{"formula": "ScGa3O6 (scandium gallium oxide)", "sg": "No. 146", "case": "ε_[11-20] = +0.75%, uniaxial", "xc": "DFT-PBE", "average volume per atom [Å³/atom]": 10.5}
{"formula": "Na2AgI3 (sodium silver iodide)", "sg": "No. 164", "xc": "MACE-MPA-0 (machine-learned potential)", "average volume per atom [Å³/atom]": 32.8}
{"formula": "AlGa5P5Sb", "sg": "No. 156", "xc": "PET-OMat-S (machine-learned potential)", "G_Hill [GPa]": 40.82, "Young's modulus (Voigt–Reuss–Hill average) [GPa]": 102.0, "C11 [GPa]": 123.1, "C12 [GPa]": 44.37, "C13 [GPa]": 31.38, "C33 [GPa]": 149.2}
{"formula": "orthorhombic-I HfO2", "case": "+1.6% equibiaxial strain in (100)", "xc": "DFT-PBEsol", "⟨σ_∥⟩ (tension positive) [GPa]": 5.330}
{"formula": "B2MnNiP2", "sg": "No. 6", "case": "-1.2% equibiaxial strain in (010)", "xc": "MACE-MPA-0 (machine-learned potential)", "average volume per atom [Å³/atom]": 10.4}
{"formula": "Br2ClCsPb", "sg": "No. 123", "case": "ε_[100] = -1.5%, uniaxial", "xc": "DFT (LDA)", "electron effective mass [mₑ]": 0.17}
{"formula": "GeHf2O8Si", "sg": "No. 156", "xc": "PBE0@PBE", "calculated energy gap [eV]": 6.31}
{"formula": "CuRhO2", "sg": "I41/amd", "xc": "DFT-PBE", "min. optical phonon freq. at Γ (imag. as negative) [cm⁻¹]": 47.96}
{"formula": "Al", "xc": "DFT-PBE", "N(E) within ~0.2 eV of E_F [states/eV per atom]": 0.412, "⟨v_F⟩ [10⁵ m/s]": 14.34, "G_Hill [GPa]": 27.84, "Young's modulus (Voigt–Reuss–Hill average) [GPa]": 74.70, "C11 [GPa]": 110.6, "C12 [GPa]": 62.54, "lab value": "shear modulus = 25 GPa (fcc, 298 K), Young's modulus = 69 GPa (293 K), C11 = 107 GPa (single crystal, 300 K), C12 = 60.7 GPa (fcc, 298 K)"}
{"formula": "MgZnO2 (magnesium zinc oxide)", "sg": "No. 166", "case": "ε_[0001] = +1.2%, uniaxial", "xc": "PBE+D3", "electron effective mass [mₑ]": 0.26}
{"formula": "YLuO3 (yttrium lutetium oxide)", "sg": "No. 156", "case": "under biaxial strain of +3% in the (0001) plane, other dimensions fixed", "xc": "DFT-PBE", "electron effective mass [mₑ]": 0.39}
{"formula": "VHfS4 (vanadium hafnium sulfide)", "sg": "No. 12", "xc": "DFT-HSE06", "highest spin magnetic moment among all atomic sites [Bohr magnetons]": 1.042}
{"formula": "S3TaTeW", "sg": "No. 156", "xc": "DFT (LDA)", "N(E) within ~0.2 eV of E_F [states/eV per atom]": 0.433}
{"formula": "Mo-Co-Cu compound MoCoCu2", "sg": "No. 38", "xc": "SevenNet-0 (machine-learned potential)", "G_Hill [GPa]": 43.98, "Young's modulus (Voigt–Reuss–Hill average) [GPa]": 122.1, "Hill-averaged Poisson ratio": 0.388, "polycrystalline longitudinal elastic wave velocity v_l [km s⁻¹]": 5.085, "S-wave velocity of the polycrystalline material [km s⁻¹]": 2.174, "Θ_D (elastic) [K]": 314.6}
{"formula": "RbLiTa2O6", "sg": "Pmm2", "xc": "MACE-MPA-0 (machine-learned potential)", "average volume per atom [Å³/atom]": 13.3}
{"formula": "Fe3CoB4 (iron cobalt boride)", "sg": "No. 6", "case": "ε_[001] = +2%, uniaxial", "xc": "BLYP", "N(E) within ~0.2 eV of E_F [states/eV per atom]": 0.663, "spin polarisation of the electronic states near the Fermi level [%]": -66.39, "highest spin magnetic moment among all atomic sites [Bohr magnetons]": 1.358}
{"formula": "Ba2HfZrO6 (barium hafnium zirconium oxide)", "sg": "No. 123", "case": "6 GPa", "xc": "DFT (LDA)", "remark": "doubtful", "m_h* (harmonic average over directions) [mₑ]": 1.142}
{"formula": "TaWSe4 (tantalum tungsten selenide)", "sg": "No. 187", "xc": "DFT-PBE", "remark": "doubtful: it includes the strain energy of another functional's geometry", "enthalpy of formation [eV/atom]": -0.67}
{"formula": "AsIn5P4", "sg": "No. 160", "xc": "DFT-HSE06", "calculated direct gap E_g,dir [eV]": 1.054}
{"formula": "LuZnFeO4 (lutetium zinc iron oxide)", "sg": "No. 160", "xc": "DFT-r2SCAN", "remark": "doubtful: it includes the strain energy of another functional's geometry", "enthalpy of formation [eV/atom]": -2.39}
{"formula": "HfPt2Se6 (hafnium platinum selenide)", "sg": "No. 164", "case": "ε_[1-100] = +0.5%, uniaxial", "xc": "PBE+D3(BJ)", "average transverse strain [%]": -0.150}
{"formula": "InAl4P5 (indium aluminum phosphide)", "sg": "No. 160", "case": "ε_[0001] = -1%, uniaxial", "xc": "DFT-PBE", "average volume per atom [Å³/atom]": 21.8}
{"formula": "In2O (indium oxide)", "sg": "No. 224", "xc": "PBE+D3(BJ)", "average volume per atom [Å³/atom]": 22.2}
{"formula": "Ag-Cd compound Ag3Cd", "sg": "No. 194", "xc": "DFT-PBE", "cell length a [angstrom]": 5.918, "length of lattice vector c [angstrom]": 4.871, "mass per unit volume [g/cm³]": 9.802, "average nearest-neighbour interatomic distance [angstrom]": 2.942}
{"formula": "In4S3Se", "sg": "No. 6", "xc": "PET-OMat-S+D3(BJ) (machine-learned potential)", "average volume per atom [Å³/atom]": 23.8}
{"formula": "BiTaO4", "sg": "I41/a", "xc": "PBE0@PBE", "calculated energy gap [eV]": 5.27, "lab value": "BiTaO4 (phase not stated): band gap = 2.6 eV"}
{"formula": "Nd2CuO4 (neodymium copper oxide)", "sg": "No. 139", "xc": "DFT-r2SCAN", "magnetization M [Bohr magnetons per atom]": 0.83}
{"formula": "Co2Ni3Si10 (cobalt nickel silicide)", "sg": "No. 166", "xc": "PET-OMat-S (machine-learned potential)", "remark": "without LO-TO splitting", "top zone-centre optical mode [cm⁻¹]": 395}
{"formula": "Na2TaVO6 (sodium tantalum vanadium oxide)", "sg": "No. 225", "case": "12 GPa", "xc": "DFT-PBEsol", "average volume per atom [Å³/atom]": 10.7}
{"formula": "Pb2Ga2Te5", "sg": "P-3m1", "xc": "rVV10", "average volume per atom [Å³/atom]": 31.5}
{"formula": "O4SiSn", "sg": "No. 109", "case": "in the unit cell of SnGeO4", "xc": "DFT-PBE", "min. optical phonon freq. at Γ (imag. as negative) [cm⁻¹]": -258.1}
{"formula": "LaTiSc2O6", "sg": "P-3m1", "xc": "SevenNet-0 (machine-learned potential)", "average volume per atom [Å³/atom]": 13.5}